First-principles data

HSE06 ΔSCF on r²SCAN+rVV10 geometries run on aminated monoclinic HfO2(001) slab with 3.8 NH2 and 3.8 OH per nm², both in bridge sites, O atom (in C5HF6O2; bonded to C; accepting an H bond from O) of reacted hexafluoroacetylacetone (enol) (split into C5HF6O2 (on Hf) and H (on O)), 0.95 nm⁻² coverage (remark: not checked against measurements; the surface is metastable, as it has a lower form; other products may be lower) finished: O 1s binding energy shift with respect to O bonded to C in Hhfac vapor = -2.61 eV
r²SCAN on HSE06 geometries run on anatase (titanium dioxide), cobalt atom occupying a titanium lattice site, charge 0, spin 1/2, about C2v symmetry, nucleus: Co with 6 O at 1.77 to 1.92 Å, part of the defect and with the most spin (remark: a lower, rearranged state exists) finished: spin density integrated over the atom's Voronoi cell = 0.795 electrons
r2SCAN run on hexagonal lanthanum oxide, hafnium–vacancy defect pair (Hf_La–V_La), O site (4 × La, 2.37–2.45 Å), q = -2 (remark: such values missed their lab check) finished: initial-state chemical shift of the oxygen 1s binding energy for one atom 5.3 Å from the centre of the defect, referenced to the perfect lattice = -0.54 eV
HSE06 on r²SCAN geometries run on amorphous In-Ga-Zn-O (In:Ga:Zn = 3:1:2), Zn atom (neighbours O at 1.97, 2.00, 2.04, 2.11 and 2.13 Å; nearest metal In at 3.10 Å; 2.47 Å from the defect) at interstitial H (charge +1; as a hydroxyl; nearest metals Zn at 2.3 Å, Zn at 2.5 Å, Zn at 2.8 Å, Ga at 3.1 Å and Zn at 3.1 Å) (remark: such values missed their lab check; a learned potential made the glass) finished: ⁶⁷Zn C_Q = 22.9 MHz, electric-field-gradient (EFG) asymmetry η = 0.49
LAK ΔSCF on r²SCAN geometries run on a-In-Zn-O (cation ratio In:Zn = 2:1), Zn atom (neighbours O at 1.91, 1.92, 1.93 and 2.16 Å; nearest metal Zn at 2.71 Å; 2.91 Å from the defect) at an O vacancy (charge +2; the missing O was bonded to 3 In and 1 Zn; nearest metals In at 2.3 Å, In at 2.5 Å, In at 2.6 Å, In at 2.8 Å and Zn at 2.9 Å) (remark: not checked against measurements; a learned potential made the glass; includes a lasting rearrangement of the glass; without the cell's charged background, about 0.2 eV higher per unit of positive charge) finished: Zn 2p core-level shift (CLS) from the mean Zn binding energy in the pristine film = 0.11 eV
PBEsol run on vacancy-compensated Na-doped Pca2₁ Hf0.5Zr0.5O2, Na on 6.25% of cation sites and vacancies on 4.69% of O sites, fully relaxed (zero stress), one Hf15Zr15Na2O61 SQS realization, single ferroelectric domain, Voigt axes 1 ∥ long lattice vector and 3 ∥ P counted from fluorite (remark: not checked against measurements) finished: elastic modulus C11 = 294 GPa, elastic modulus C22 = 349 GPa, elastic modulus C33 = 362 GPa, elastic modulus C23 = 123 GPa, elastic modulus C13 = 105 GPa, elastic modulus C12 = 132 GPa
r²SCAN+rVV10//rev-vdW-DF2 run on elementary step cyclo[C(CHCH2)CCCHCH]_ads → cyclo[C(CHCH)CCCHCH]_ads + H_ads at the Al-terminated NiAl(100) surface (remark: not checked against measurements) finished: reaction energy with each species adsorbed separately = -0.12 eV
rev-vdW-DF2 run on pristine Mo(110) slab, band of the antisymmetric N-C stretch of CH3 bonded to N (mixed with the rock of CH3 bonded to N; one mode per cell) at the reacting site before the step NMe2* → NMe* + CH3* (earlier: NMe2 is adsorbed alone), lateral cell size 1.1 nm² (remark: such values missed their lab check in r2SCAN+rVV10) finished: band position (harmonic approximation) = 1078 cm-1
HSE06 run on HfSiO4 (I41/amd), B on Si's site next to Y on Hf's site, charge -1, spin 1/2, about Cs symmetry, nucleus: Y with 8 O at 2.22 to 2.44 Å, part of the defect, 2.44 Å from the atom with the most spin (remark: the isotropic part lacks core polarization) finished: smallest-magnitude principal value of the ⁸⁹Y hyperfine tensor = -8.07 MHz, intermediate-magnitude principal component of A(⁸⁹Y) = -8.08 MHz, ⁸⁹Y principal hyperfine coupling constant (largest in magnitude) = -16.5 MHz
RPBE+D4 run on H diffusion in bulk Ru (remark: the same calculation in r2SCAN missed its lab check) finished: activation enthalpy of diffusion, including any defect formation enthalpy = 0.53 eV
PBEsol ΔSCF on HSE06 geometries run on non-crystalline ZrO2 layer over a non-crystalline Al2O3 underlayer, Al atom (bonded to 4 O at 1.72 to 2.08 Å; 1.8 Å from the defect's centre; 1.6 Å into the amorphous Al2O3 from the interface) at an O vacancy (charge 0; 2.0 Å into the amorphous Al2O3 from the interface) in a stack (remark: atoms' shifts narrowly missed their lab check; one small model of the interface; the frozen core made Al's shifts 12% off in test molecules) finished: Al 2p chemical shift from the average binding energy in the bulk-like region of the amorphous Al2O3 in the absence of the defect = -1.10 eV, initial-state contribution to the Al 2p core-level shift relative to the mean line position inside defect-free amorphous Al2O3 = -0.47 eV, Al 2p final-state shift, referenced to the mean peak position in the interior of the pristine amorphous Al2O3 = -0.63 eV
LAK on r²SCAN geometries run on a-Ga-Zn-O (cation ratio Ga:Zn = 1:1), O atom (of a hydroxyl; neighbours Zn at 1.96 Å (which has 4 O), Zn at 2.04 Å (4 O), Zn at 2.12 Å (4 O); H at 0.979 Å; 0.98 Å from the defect) at interstitial H (charge +1; as a hydroxyl; nearest metals Zn at 2.4 Å, Zn at 2.4 Å, Zn at 2.6 Å, Ga at 2.7 Å and Zn at 2.7 Å) (remark: such values missed their lab check; a learned potential made the glass; includes a lasting rearrangement of the glass) finished: C_Q(¹⁷O) = -5.58 MHz, electric-field-gradient (EFG) asymmetry η = 0.79